4H-SiC (P63mc), interstitial C next to interstitial O, 4H polytype, charge +2, Cs symmetry, local vibrational mode: the highest of 6 found about its light atoms, mainly a stretch of C-C; r²SCAN (remark: further local modes may be missing); kinetic energy distribution (KED) fraction for the C atom in the defect: 0.67; modal kinetic energy fraction (one C at 1.39 Å from the defect C): 0.28; polar angle θ of the displacement relative to c (defect C): 13 deg
corundum (alumina), C–C complex (C_Al–C_Al), charge +2, Ci symmetry, local vibrational mode: the 4th highest of 6, shared by the defect's C and C; r²SCAN; fractional contribution to the mode's kinetic energy from the defect's other carbon atom: 0.38; fraction of the mode's kinetic energy on one of the two C atoms of the defect: 0.37; proportion of the vibrational mode's kinetic energy carried by an O neighbour 1.31 Å away from the C of the defect (greater share of 2 such neighbours): 0.06; fraction of the mode's kinetic energy on an O atom 1.31 Å from the defect's C (smaller fraction of 2 such atoms): 0.06; proportion of the vibrational mode's kinetic energy carried by an O neighbour 1.32 Å away from the C of the defect (greater share of 2 such neighbours): 0.04; fraction of the mode's kinetic energy on an O atom 1.32 Å from the defect's C (smaller fraction of 2 such atoms): 0.04
InGaZnO4 (P2/m), Al on Ga's site next to Si on Ga's site, Ga and Zn ordered in rows, charge +1, C1 but nearly Cs symmetry, local vibrational mode: the 3rd highest of 6; r²SCAN; modal KE fraction (O neighbour, 1.67 Å from defect Si): 0.62; kinetic energy distribution (KED) fraction for the Si atom in the defect: 0.16; modal KE fraction (O neighbour, 1.74 Å from defect Al): 0.05; kinetic energy distribution (KED) fraction for the Al atom in the defect: 0.04; proportion of the vibrational mode's kinetic energy carried by an O neighbour 1.66 Å away from the Si of the defect (greater share of 2 such neighbours): 0.04; fraction of the mode's kinetic energy on an O atom 1.66 Å from the defect's Si (smaller fraction of 2 such atoms): 0.04
c-silicon, Bi–C complex (Bi_Si–C_i), charge +1, Cs symmetry, local vibrational mode: the 3rd highest of 3, mostly of atoms other than the defect's C; r²SCAN; fraction of the mode's kinetic energy on a Si atom 1.76 Å from the defect's C atom: 0.32; fraction of the mode's kinetic energy on a Si atom 1.81 Å from the defect's C atom: 0.29; fraction of the mode's kinetic energy on a Si atom 1.74 Å from the defect's C atom: 0.14
molybdenite (molybdenum disulfide) (P63/mmc), N–H complex (N_S–H_i), 2H polytype, at the measured lattice, charge 0, C3v symmetry, local vibrational mode: the 5th highest of 5, mostly of atoms other than the defect's H and N, in a phonon gap; r²SCAN; squared amplitude of the normalized mass-weighted eigenvector on a Mo atom 2.09 Å from the defect N, largest of 3 such values: 0.19; 2nd largest fractional contribution to the mode kinetic energy among the 3 Mo neighbours 2.09 Å away from the N of the defect: 0.18; mode KE fraction on one Mo at 2.09 Å from defect N (3rd highest of 3 values): 0.14
zinc-blende SiGe, B–H complex (B_Ge–H_i), an ordered alloy, charge 0, C3v symmetry, local vibrational mode: the highest of 6, an asymmetric B-H-Si stretch; r²SCAN; kinetic energy distribution (KED) fraction for the H atom in the defect: 0.98; displacement angle θ relative to ⟨111⟩ (defect H): 0 deg
alpha-gallium nitride, H–N complex (H_i–N_i), charge +1, C1 symmetry, local vibrational mode: the 6th highest of 7, in a phonon gap; r²SCAN; kinetic energy distribution (KED) fraction for the N atom in the defect: 0.52; modal KE fraction (N neighbor, 1.34 Å from defect N): 0.20; squared amplitude of the normalized mass-weighted eigenvector on a Ga atom close to the defect: 0.09; fraction of the mode's kinetic energy on a Ga atom 1.98 Å from the defect's N atom: 0.06; kinetic energy distribution (KED) fraction for the H atom in the defect: 0.05; fraction of the mode's kinetic energy on a Ga atom 1.97 Å from the defect's N atom: 0.03
β-silicon nitride, C–Ti complex (C_Si–Ti_Si), charge +1, C1 symmetry, local vibrational mode: the highest of 2, mainly a stretch of N-C; r²SCAN; kinetic energy distribution (KED) fraction for the C atom in the defect: 0.64; modal KE fraction (N neighbour, 1.36 Å from defect C): 0.23; proportion of the vibrational mode's kinetic energy carried by an N neighbour 1.39 Å away from the C of the defect (greater share of 2 such neighbours): 0.03; fraction of the mode's kinetic energy on an N atom 1.39 Å from the defect's C (smaller fraction of 2 such atoms): 0.03; polar angle θ of the displacement relative to c (defect C): 35 deg
alpha-quartz silica (P3221), C–Ge complex (C_O–Ge_Si), charge -1, C1 symmetry, local vibrational mode: the only one, an asymmetric Si-C-Ge stretch, in a phonon gap; r²SCAN; kinetic energy distribution (KED) fraction for the C atom in the defect: 0.57; fraction of the mode's kinetic energy on a Si atom 1.77 Å from the defect's C atom: 0.12; squared amplitude of the normalized mass-weighted eigenvector on an O atom close to the defect: 0.11; fraction of the mode's kinetic energy on a Ge atom 1.82 Å from the defect's C atom: 0.02; polar angle θ of the displacement relative to c (defect C): 58 deg
diamond-cubic germanium, substitutional C (C_Ge), at the measured lattice, charge 0, Td symmetry, local vibrational mode: the only one, 3-fold degenerate; r²SCAN; kinetic energy distribution (KED) fraction for the C atom in the defect: 0.94
monoclinic ZrO2 (P21/c), Hf on Zr's site next to interstitial H, charge -1, C1 symmetry, local vibrational mode: the 3rd highest of 3; r²SCAN; kinetic energy distribution (KED) fraction for the H atom in the defect: 0.78; modal KE fraction (O neighbour, 2.17 Å from defect H): 0.09; modal KE fraction (O neighbour, 2.26 Å from defect H): 0.06
HfZrO4 (Pc), interstitial N, polar orthorhombic phase, Hf and Zr in alternate (001) planes, charge -1, at a 3-fold site of O, C1 symmetry, local vibrational mode: the only one, mainly a stretch of O-N; r²SCAN; kinetic energy distribution (KED) fraction for the N atom in the defect: 0.49; modal KE fraction (O neighbour, 1.47 Å from defect N): 0.47